Computed values

We ran r2SCAN+rVV10 on the reaction Cr(CO)6 → Cr(CO)5* + CO (neutral ligand's displacement) on β-Si$_{3}$N$_{4}$(0001) substrate with reactive-site densities of 6.0 NH$_{2}$/nm² and 6.0 NH/nm² (1.50 nm² cell) and found that its QTAIM (Bader) charge of the reacting N atom at the transition state is -1.54 e, its QTAIM (Bader) charge of the reacting Cr atom at the transition state is 1.27 e and its QTAIM (Bader) charge of the reacting C atom at the transition state is 1.14 e.